Simulation summary

A neutral Te vacancy (site 2 of 3) in Zn8S5Te3 (Cm) (32-atom cell) was studied in hybrid DFT (HSE06), where its average outward breathing displacement of the defect's nearest neighbours equals -0.296 Å and its largest displacement magnitude among host-lattice atoms equals 0.738 Å.
Within DFT (r2SCAN), the neutral Tc vacancy (V_Tc) in tetragonal Cs₂TcBr₄I₂ (#139) (36-atom cell) is found to have an average outward breathing displacement of the defect's nearest neighbours of -0.028 Å and a largest displacement magnitude among host-lattice atoms of 1.692 Å.
Within DFT (r2SCAN), the neutral Ge vacancy (V_Ge) in rhombohedral PtNi₃GeSi₃ (#146) (32-atom cell) is found to have an average outward breathing displacement of the defect's nearest neighbours of -0.037 Å and a largest displacement magnitude among host-lattice atoms of 0.206 Å.
Within DFT (r2SCAN), a neutral In vacancy (next to 1 As and 3 Sb) in InGa2AsSb2 (Pm) (24-atom cell) is found to have an average outward breathing displacement of the defect's nearest neighbours of -0.349 Å and a largest displacement magnitude among host-lattice atoms of 0.482 Å.
A neutral H vacancy in RbGaPH (P3m1) (36-atom cell) was studied in DFT (r2SCAN), where its average outward breathing displacement of the defect's nearest neighbours equals -0.098 Å and its largest displacement magnitude among host-lattice atoms equals 0.098 Å.
A neutral W-on-Al antisite in V3W2Al (P4/mmm) (24-atom cell) was studied in DFT (r2SCAN), where its average outward breathing displacement of the defect's nearest neighbours equals 0.003 Å and its largest displacement magnitude among host-lattice atoms equals 0.100 Å.
The neutral S vacancy (V_S) in trigonal Ti₂S₃ (#163) (40-atom cell) was studied in DFT (PBEsol), where its average outward breathing displacement of the defect's nearest neighbours equals 0.217 Å and its largest displacement magnitude among host-lattice atoms equals 0.271 Å.
Within DFT (r2SCAN), a neutral O vacancy in Sc3AuO (I4/mcm) (30-atom cell) is found to have an average outward breathing displacement of the defect's nearest neighbours of 0.027 Å and a largest displacement magnitude among host-lattice atoms of 0.062 Å.
A neutral Al-on-Mo antisite defect (Al_Mo) (next to 9 Al and 3 Pt) in rhombohedral Mo₂PtAl₉ (#146) (48-atom cell) was studied in DFT (r2SCAN), where its average outward breathing displacement of the defect's nearest neighbours equals -0.032 Å and its largest displacement magnitude among host-lattice atoms equals 0.348 Å.
Within r²SCAN+D3(BJ), the neutral Se vacancy (V_Se) (site 3 of 5) in monoclinic Hf₄SnSe₁₀ (#12) (30-atom cell) is found to have an average outward breathing displacement of the defect's nearest neighbours of 0.291 Å and a largest displacement magnitude among host-lattice atoms of 0.368 Å.
Within DFT (PBEsol), the neutral Co vacancy (V_Co) in tetragonal La₂Co₂GeSi (#99) (24-atom cell) is found to have an average outward breathing displacement of the defect's nearest neighbours of -0.145 Å and a largest displacement magnitude among host-lattice atoms of 0.211 Å.
Within DFT (r2SCAN), the neutral Y vacancy (V_Y) in rhombohedral Ba₃MgY₃Se₈ (#166) (30-atom cell) is found to have an average outward breathing displacement of the defect's nearest neighbours of 0.104 Å and a largest displacement magnitude among host-lattice atoms of 0.199 Å.
The neutral Pd vacancy (V_Pd) (site 1 of 4) in tetragonal CaMg₂Pd₉ (#123) (24-atom cell) was studied in DFT (r2SCAN), where its average outward breathing displacement of the defect's nearest neighbours equals 0.011 Å and its largest displacement magnitude among host-lattice atoms equals 0.020 Å.
The neutral Cd vacancy (V_Cd) in orthorhombic Sr₂CdO₃ (#44) (30-atom cell) was studied in DFT (PBEsol), where its average outward breathing displacement of the defect's nearest neighbours equals 0.325 Å and its largest displacement magnitude among host-lattice atoms equals 0.458 Å.
Within DFT (r2SCAN), a neutral Si-on-Sn antisite defect (Si_Sn) in orthorhombic ordered Si₀.₅Ge₀.₂₅Sn₀.₂₅ (#24) (32-atom cell) is found to have an average outward breathing displacement of the defect's nearest neighbours of -0.166 Å and a largest displacement magnitude among host-lattice atoms of 0.171 Å.
Within DFT (r2SCAN), a neutral Y-on-Ru antisite defect (Y_Ru) in rhombohedral Y₄RuIr₂ (#166) (28-atom cell) is found to have an average outward breathing displacement of the defect's nearest neighbours of 0.158 Å and a largest displacement magnitude among host-lattice atoms of 0.187 Å.
The neutral Ge vacancy (V_Ge) (site 1 of 3) in monoclinic Ge₃Sb₂SeTe₅ (#8) (33-atom cell) was studied in r²SCAN+rVV10, where its average outward breathing displacement of the defect's nearest neighbours equals 0.011 Å and its largest displacement magnitude among host-lattice atoms equals 0.133 Å.
A neutral As-on-In antisite defect (As_In) in tetragonal In₂Ga₂AlAs₅ (#119) (30-atom cell) was studied in DFT (r2SCAN), where its average outward breathing displacement of the defect's nearest neighbours equals -0.001 Å and its largest displacement magnitude among host-lattice atoms equals 0.032 Å.
The neutral N vacancy (V_N) (site 2 of 4) in monoclinic Hf₄Zr₃N₇ (#12) (42-atom cell) was studied in DFT (r2SCAN), where its average outward breathing displacement of the defect's nearest neighbours equals 0.038 Å and its largest displacement magnitude among host-lattice atoms equals 0.058 Å.
Within r²SCAN+rVV10, the neutral Mo vacancy (V_Mo) (site 2 of 3) in monoclinic WMo₃Se₅Te₃ (#6) (24-atom cell) is found to have an average outward breathing displacement of the defect's nearest neighbours of -0.035 Å and a largest displacement magnitude among host-lattice atoms of 0.376 Å.
The neutral Cr vacancy (V_Cr) in tetragonal TiCrAl₆ (#123) (32-atom cell) was studied in DFT (r2SCAN), where its average outward breathing displacement of the defect's nearest neighbours equals 0.026 Å and its largest displacement magnitude among host-lattice atoms equals 0.050 Å.
Within DFT (r2SCAN), the neutral Ca vacancy (V_Ca) in tetragonal RbKCaH₄ (#107) (35-atom cell) is found to have an average outward breathing displacement of the defect's nearest neighbours of -0.089 Å and a largest displacement magnitude among host-lattice atoms of 0.759 Å.
The neutral Ga vacancy (V_Ga) (next to 4 P) in monoclinic Ga₅AlN₃P₃ (#8) (36-atom cell) was studied in DFT (r2SCAN), where its average outward breathing displacement of the defect's nearest neighbours equals -0.383 Å and its largest displacement magnitude among host-lattice atoms equals 0.816 Å.
Within DFT (r2SCAN), the neutral B vacancy (V_B) in tetragonal ScIr₂NiB (#123) (30-atom cell) is found to have an average outward breathing displacement of the defect's nearest neighbours of -0.107 Å and a largest displacement magnitude among host-lattice atoms of 0.229 Å.
The neutral Cs vacancy (V_Cs) in cubic Cs₂SrCdCl₆ (#225) (30-atom cell) was studied in DFT (r2SCAN), where its average outward breathing displacement of the defect's nearest neighbours equals 0.104 Å and its largest displacement magnitude among host-lattice atoms equals 0.163 Å.
Within DFT (r2SCAN), the neutral Pd vacancy (V_Pd) (site 5 of 5) in tetragonal Pd₁₂CuSb₃ (#123) (32-atom cell) is found to have an average outward breathing displacement of the defect's nearest neighbours of -0.064 Å and a largest displacement magnitude among host-lattice atoms of 0.235 Å.
The neutral Rh vacancy (V_Rh) in tetragonal Zr₄RuRh (#123) (24-atom cell) was studied in DFT (r2SCAN), where its average outward breathing displacement of the defect's nearest neighbours equals -0.021 Å and its largest displacement magnitude among host-lattice atoms equals 0.064 Å.
Within DFT (r2SCAN), a neutral As-on-Ga antisite (site 4 of 6) in Ga6NPAs4 (Cm) (36-atom cell) (remark: doubtful: the result may have an error that comes from the set-up or the analysis) is found to have an average outward breathing displacement of the defect's nearest neighbours of 0.654 Å.
The neutral W vacancy (V_W) in trigonal NbWTe₄ (#164) (48-atom cell) was studied in r²SCAN+rVV10, where its average outward breathing displacement of the defect's nearest neighbours equals -0.047 Å and its largest displacement magnitude among host-lattice atoms equals 0.171 Å.
Within DFT (r2SCAN), the neutral Ga vacancy (V_Ga) (4-fold site) in tetragonal ZnGa₅O₈ (#119) (28-atom cell) is found to have an average outward breathing displacement of the defect's nearest neighbours of 0.167 Å and a largest displacement magnitude among host-lattice atoms of 0.171 Å.
Within DFT (r2SCAN), the neutral Au vacancy (V_Au) (site 3 of 5) in orthorhombic TaAu₅ (#38) (36-atom cell) is found to have an average outward breathing displacement of the defect's nearest neighbours of -0.065 Å and a largest displacement magnitude among host-lattice atoms of 0.105 Å.
Within hybrid DFT (HSE06), a neutral Ga-on-Sc antisite defect (Ga_Sc) (site 1 of 2) in monoclinic Y₃Sc₂GaN₆ (#8) (36-atom cell) is found to have an average outward breathing displacement of the defect's nearest neighbours of -0.015 Å and a largest displacement magnitude among host-lattice atoms of 0.138 Å.